crystal & symmetry & system & theory & remark & result \\
\hline
magnesium monosulfide & P63mc & - & PBE0 & - & theoretical smallest direct gap 5.278 eV \\
Ti5C2N3 & Immm & - & SevenNet-0 (machine-learned potential) & - & bulk modulus 283 GPa \\
La4PSe3 & I4/mmm & - & PBEsol & - & volume 27.1 Å³ per atom \\
MoRh3Al2 & P4/mmm & -1.5% uniaxial strain parallel to [001] & HSE06 & doubtful: the average over energy may be far from the value at the Fermi level itself, and can even change the other way & density of states within about 0.2 eV of the Fermi level 0.187 states/eV per atom \\
Hf6CoS2 & P-62m & - & OFR2 & - & formation energy -0.74 eV per atom \\
LiAgC2 & P-6m2 & -3% (0001) biaxial strain & PBEsol & - & theoretical band gap 0.84 eV \\
PuRu & Pm-3m & +0.8% uniaxial strain parallel to [110] & PBEsol & doubtful & lowest optical phonon at the zone centre (negative if imaginary) 122.0 cm⁻¹ \\
Cd3Hg3TeS3Se2 & Cm & - & Stillinger-Weber (force field) & - & lowest optical phonon at the zone centre (negative if imaginary) 47.21 cm⁻¹ \\
Ir3Co4Pt & P4mm & - & PBEsol & doubtful: the k-mesh, or the interpolation on it, may be too coarse & magnetocrystalline anisotropy (positive for an easy axis) -0.260 meV/atom; magnetocrystalline anisotropy per volume (positive for an easy axis) -3.364 MJ/m³ \\
Pb5S2Se2Te & C2/m & - & PBEsol & - & volume 28.2 Å³ per atom \\
BiAlH6 & Fm-3m & - & r2SCAN & - & reflectance at 589 nm 40.39 %; extinction coefficient at 589 nm 0.654; refractive index at 193 nm 0.835 \\
MgPb3S4 & C2/m & -1% (001) biaxial strain & r2SCAN & - & theoretical band gap 0.90 eV \\